First-principles data

Compound  Space group  System  Theory  Remark  Result
Ir  Fm-3m  free-standing 1.77 nm thick (110) film, 13 atomic layers, 300 K, current along [001]  DFT-r2SCAN  not checked against measurements  ballistic conductance per width 27.2 G₀/nm; ballistic conductance per cross-sectional area 1.19 ×10¹⁵ S/m²; ratio to the bulk's ballistic conductance per area 0.589; ratio to the bulk's conductivity (at the same constant relaxation time) 0.347
MoSi2  #139  free-standing 0.78 nm thick (001) film, atomic layers: 6, termination: Si on Mo (both surfaces), as-cut outer layer spacing: 1.29 Å, adsorbate: F (ordered, top surface), coverage: 9.7 atoms/nm², temperature: 300 K, current direction: [110]  PBEsol on rescaled r²SCAN geometries  not checked against measurements  ballistic conductance per width (Fermi level shifted by -0.2 eV) 4.79 G₀/nm; ballistic conductance per width (Fermi level shifted by -0.1 eV) 4.83 G₀/nm; ballistic conductance per width (Fermi level shifted by +0.1 eV) 7.52 G₀/nm; ballistic conductance per width (Fermi level shifted by +0.2 eV) 5.59 G₀/nm
Cu  #225  free-standing 0.62 nm thick (111) film, slab of 3 atomic layers, ordered H adlayer (9 atoms/nm²) on the top surface, 300 K, transport along [10-1]  RPBE on rescaled r²SCAN geometries  not checked against measurements  ballistic conductance per width 5.14 G₀/nm; ballistic conductance per cross-sectional area 0.626 ×10¹⁵ S/m²; ratio to the bulk's ballistic conductance per area 0.560; ratio to the bulk's conductivity (at the same constant relaxation time) 0.407; ratio to the clean film's ballistic conductance (along the same crystal direction) 0.516
Rh  Fm-3m  free-standing 1.76 nm thick (111) film, 8 atomic layers, with 8 F atoms/nm² adsorbed in an ordered layer on the top face, 300 K, current along [1-21]  DFT-r2SCAN  not checked against measurements  ballistic conductance per width 36.9 G₀/nm; ballistic conductance per cross-sectional area 1.63 ×10¹⁵ S/m²; ratio to the bulk's ballistic conductance per area 0.706; ratio to the bulk's conductivity (at the same constant relaxation time) 0.511
Mo  #229  free-standing 2.37 nm thick (100) film, d = 15 ML, current parallel to [001], T = 300 K  PBEsol + non-self-consistent spin-orbit coupling on rescaled r²SCAN geometries  not checked against measurements  ballistic conductance per width 24.3 G₀/nm; ballistic conductance per cross-sectional area 0.801 ×10¹⁵ S/m²; ratio to the bulk's ballistic conductance per area 0.619; ratio to the bulk's conductivity (at the same constant relaxation time) 0.399
RuAl  #221  free-standing 0.78 nm thick (111) film, conduction along [10-1] at 300 K, ordered array of 6.5 oxygen adatoms per nm² on the upper face of 9 atomic layers ending in aluminum on both sides  DFT-r2SCAN  not checked against measurements  ballistic conductance per width 4.46 G₀/nm; ballistic conductance per cross-sectional area 0.446 ×10¹⁵ S/m²; ratio to the bulk's ballistic conductance per area 0.328; ratio to the bulk's conductivity (at the same constant relaxation time) 0.135; ratio to the clean film's ballistic conductance (along the same crystal direction) 0.900